| Crystal | Symmetry | Functional | Debye temperature from elastic constants [K] |
|---|---|---|---|
| Co2NiPtB4 | Cm | PET-OMat-S (machine-learned potential) | 502.1 |
| NbV₂Ga₂ | C2/m, No. 12 | GGA-PBEsol | 414.5 |